Simulation summary

Compound & Space group & System & Functional & Remark & Result \\
\hline
0.7-micron Al$_3$InP$_4$ layer with 3E16/cm³ doping & - & - & diode avalanche simulation with ionisation coefficients from HSE06-matched PBE bands and PBE phonons & - & breakdown voltage 47.4 V \\
SrTiTeO$_6$ & P312, no. 149 & - & r2SCAN+rVV10 & - & magnetic moment 0.0 μB/atom \\
YCdF$_5$ & C2/c, no. 15 & - & DFT-r2SCAN & - & density 5.64 g/cm³; energy above competing phases 77 meV/atom; cohesive energy 4.92 eV/atom \\
HoInCl$_6$ & C2, no. 5 & - & r2SCAN+rVV10 & - & volume 28 Å³/atom \\
baddeleyite-type NbON & P21/c & (100) surface & HSE06, with the vacuum from r2SCAN+rVV10 & - & ionisation energy by HSE06 at the most stable face 7.79 eV; electron affinity by HSE06 5.04 eV \\
YbGa$_5$ & I4/mmm, no. 139 & - & r2SCAN+rVV10 & - & volume 19 Å³/atom \\
Li4Re4O7SF16 & Pm & gap: HSE06, wavelength: 589, thickness: 500 & r2SCAN with independent particles and HSE06's gap & - & spread of the onset of absorption between polarisations 0.23 eV; absorption coefficient at 589 nm 0.00 per μm; limiting solar efficiency of a film 500 nm thick 4.2 %; electronic permittivity by independent particles 3.58; Abbe number 13.8 \\
PdPt$_4$SnP(001) surface & P4/mmm, no. 123 & - & DFT-r2SCAN & - & surface energy 0.9 J/m2 \\
Al2O3: α-Al2O3 with 1 C and 1 N added, and 1 Al and 2 O removed, structure 06fa72 & - & - & DFT-r2SCAN & - & energy from the start -1.37 eV \\
BaAl$_2$ & P6/mmm, no. 191 & - & DFT-PBE & - & density 3.37 g/cm³; cohesive energy 3.12 eV/atom; states at Fermi level 0.74 per eV per atom \\
900 °C-grown Ge with 10^19.8/cm³ Ga doping & - & - & VASP (PBEsol) & an upper limit & log10 of the compensating charge per cm³ 12 \\
Rb$_2$Al$_2$As$_2$O$_7$ & P-3m1, no. 164 & - & DFT-r2SCAN & - & magnetic moment 0.0 μB/atom \\
KAs4O6I & P6/mmm & - & vdW-DF3-opt2 & - & density 4.21 g/cm³; energy above competing phases -43 meV/atom \\
BeInF$_3$ & Pnma, no. 62 & - & r2SCAN+rVV10 & - & magnetic moment 0.0 μB/atom \\
Cl-Si-Si(O)-Cl dimer configuration at a strain of −1% & - & - & VASP (PBE, initial state) & - & Si 2p shift of the left atom 0.53 eV; Si 2p shift of the right atom 0.88 eV \\
KSnP & P6$_3$mc, no. 186 & - & r2SCAN+rVV10 & - & density 3.60 g/cm³; energy above competing phases -43 meV/atom; cohesive energy 3.11 eV/atom \\